Simulation summary

Task: estimate the DFT (r2SCAN) result for Ti2Nb2Mo3 (space group C2/m).
Answer: ωp 4.69 eV, RMS Fermi velocity 3.80 ×10⁵ m/s, electrical resistivity times electron MFP 9.64 ×10⁻¹⁶ Ω m², minimum plasma energy ħω_p 4.22 eV, maximum plasma energy ħω_p 5.15 eV and ρλ product along the best axis 8.38 ×10⁻¹⁶ Ω m²

Task: estimate the DFT (r2SCAN) result for Y2MgZr3N6 (space group C2/m).
Answer: ωp 4.99 eV, RMS Fermi velocity 7.86 ×10⁵ m/s, electrical resistivity times electron MFP 15.9 ×10⁻¹⁶ Ω m², minimum plasma energy ħω_p 4.71 eV, maximum plasma energy ħω_p 5.28 eV and ρλ product along the best axis 14.3 ×10⁻¹⁶ Ω m²

Task: estimate the DFT (r2SCAN) result for Sc8IrAg2 (space group C2/m).
Answer: ωp 1.45 eV, RMS Fermi velocity 2.01 ×10⁵ m/s, electrical resistivity times electron MFP 49.9 ×10⁻¹⁶ Ω m², minimum plasma energy ħω_p 1.34 eV, maximum plasma energy ħω_p 1.55 eV and ρλ product along the best axis 41.5 ×10⁻¹⁶ Ω m²

Task: estimate the DFT (r2SCAN) result for BaIn3Ga (space group I4mm).
Answer: ωp 3.77 eV, RMS Fermi velocity 8.63 ×10⁵ m/s, electrical resistivity times electron MFP 31.7 ×10⁻¹⁶ Ω m², minimum plasma energy ħω_p 2.67 eV, maximum plasma energy ħω_p 4.21 eV and ρλ product along the best axis 26.1 ×10⁻¹⁶ Ω m²

Q: What does DFT (r2SCAN) give for Sc12Cu6In (space group Im-3)?
A: The ωp is 1.70 eV, the RMS Fermi velocity is 2.24 ×10⁵ m/s and the electrical resistivity times electron MFP is 43.6 ×10⁻¹⁶ Ω m².

Q: What does DFT (r2SCAN) give for La2Rh4Sn3 (space group Cmce)?
A: The ωp is 2.42 eV, the RMS Fermi velocity is 2.86 ×10⁵ m/s, the electrical resistivity times electron MFP is 25.9 ×10⁻¹⁶ Ω m², the minimum plasma energy ħω_p is 2.09 eV, the maximum plasma energy ħω_p is 2.64 eV and the ρλ product along the best axis is 22.8 ×10⁻¹⁶ Ω m².

Task: estimate the DFT (r2SCAN) result for Ca2YCu4Ge4 (space group Immm).
Answer: ωp 3.74 eV, RMS Fermi velocity 4.87 ×10⁵ m/s, electrical resistivity times electron MFP 18.5 ×10⁻¹⁶ Ω m², minimum plasma energy ħω_p 2.99 eV, maximum plasma energy ħω_p 4.20 eV and ρλ product along the best axis 15.0 ×10⁻¹⁶ Ω m²

Task: estimate the DFT (r2SCAN) result for Au2GaGe (space group R3m).
Answer: ωp 7.52 eV, RMS Fermi velocity 10.4 ×10⁵ m/s, electrical resistivity times electron MFP 9.42 ×10⁻¹⁶ Ω m², minimum plasma energy ħω_p 7.21 eV, maximum plasma energy ħω_p 7.67 eV and ρλ product along the best axis 9.19 ×10⁻¹⁶ Ω m²

Q: What does DFT (r2SCAN) give for Sc4Cu2AuZn (space group R-3m)?
A: The ωp is 4.52 eV, the RMS Fermi velocity is 4.62 ×10⁵ m/s, the electrical resistivity times electron MFP is 11.5 ×10⁻¹⁶ Ω m², the minimum plasma energy ħω_p is 4.33 eV, the maximum plasma energy ħω_p is 4.62 eV and the ρλ product along the best axis is 11.2 ×10⁻¹⁶ Ω m².

Q: What does DFT (r2SCAN) give for Nb2BC (space group Cmcm)?
A: The ωp is 4.77 eV, the RMS Fermi velocity is 5.51 ×10⁵ m/s, the electrical resistivity times electron MFP is 13.0 ×10⁻¹⁶ Ω m², the minimum plasma energy ħω_p is 4.50 eV, the maximum plasma energy ħω_p is 4.98 eV and the ρλ product along the best axis is 12.6 ×10⁻¹⁶ Ω m².

Task: estimate the DFT (r2SCAN) result for Eu2GaO3F (space group P4/nmm).
Answer: ωp 0.90 eV, RMS Fermi velocity 1.42 ×10⁵ m/s, electrical resistivity times electron MFP 188 ×10⁻¹⁶ Ω m², minimum plasma energy ħω_p 0.39 eV, maximum plasma energy ħω_p 1.06 eV and ρλ product along the best axis 139 ×10⁻¹⁶ Ω m²

Q: What does DFT (r2SCAN) give for Ti4Co5Zn (space group P4/mmm)?
A: The ωp is 3.09 eV, the RMS Fermi velocity is 3.09 ×10⁵ m/s, the electrical resistivity times electron MFP is 17.8 ×10⁻¹⁶ Ω m², the minimum plasma energy ħω_p is 0.61 eV, the maximum plasma energy ħω_p is 3.76 eV and the ρλ product along the best axis is 12.1 ×10⁻¹⁶ Ω m².